Computed values

fergusonite LaNbO<sub>4</sub>, Hf<sub>Nb</sub>, 1/4 substitution / r²SCAN+D3(BJ) / energy of substitution 0.91 eV
BaMgBiF (P4/nmm, No. 129), (100) slab, slab thickness = 11.6 Å / HISS+SOC / CBM depth below vacuum 2.36 eV
PoBiBr (P3m1, No. 156), nanosheet, 3 layers thick / MS2 (remark: doubtful: the k-mesh, or the interpolation on it, may be too coarse) / work function Φ 3.72 eV
Co2PtNi3 (Amm2), (010) surface, 7.7 Å film / optPBE-vdW / calculated bandgap 0.00 eV
Co<sub>4</sub>Ni (Immm, No. 71), (001) slab, slab thickness = 18.3 Å / GAM / work function Φ 4.14 eV
ZnTeMoO<sub>6</sub> (P2<sub>1</sub>2<sub>1</sub>2, No. 18), nanosheet, 2 layers thick / r²SCAN+rVV10 / ionisation energy 8.13 eV
Pd<sub>3</sub>Bi<sub>3</sub>Sb (R-3, No. 148), Au<sub>Bi</sub>, 1/12 substitution / PBEsol / cell parameter a 8.166 Å / cell parameter along the c axis 16.43 Å / average nearest-neighbor distance at the 5-coordinate dopant site 2.849 Å / relative change in volume per atom -3.095 %
CeMnNi<sub>4</sub> (F-43m, No. 216), K<sub>Ce</sub>, 1/4 substitution / PBEsol / density of states N(E) averaged over approximately E<sub>F</sub> ± 0.4 eV 1.000 states/eV per atom / spin polarisation near the Fermi level -32.18 % / total magnetization of the cell 21.27 μB / maximum spin magnetic moment on a single atom 3.881 μB
CaF<sub>2</sub> (Fm-3m, No. 225), (311) slab, slab thickness = 11.5 Å / r2SCAN / calculated bandgap 6.54 eV; vs experiment: bulk CaF2 (Fm-3m): band gap = 12.0 eV (approximate value)
La<sub>2</sub>AgP<sub>2</sub>O (C2/m, No. 12) / LDA (remark: doubtful: it includes the strain energy of another functional's geometry) / ΔE<sub>f</sub> -1.75 eV/atom
Ga3AlNAs3 (Pmm2), Ti substituting for Ga (site 3 of 3), 1 in 12 / PET-OMat-S (machine-learned potential) / energy of substitution -1.38 eV
NbW<sub>2</sub> (Cmmm, No. 65) / MS-PBEl / density of states N(E) averaged over approximately E<sub>F</sub> ± 0.2 eV 0.430 states/eV per atom
A15 V3Ir (Pm-3n), Sn substituting for Ir, 1 in 8 / PBEsol / energy of substitution 1.93 eV
AgSeO3, sheet / HISS / density of states N(E) averaged over approximately E<sub>F</sub> ± 0.4 eV 0.232 states/eV per atom
CsHgBrI<sub>2</sub> (P2<sub>1</sub>/m, No. 11), (010) slab, slab thickness = 16.8 Å / HSE06 / γ<sub>surf</sub> 0.05 J/m²
monoclinic HfO<sub>2</sub>, (110) slab, slab thickness = 10.8 Å / HSE06 / γ<sub>surf</sub> 1.48 J/m²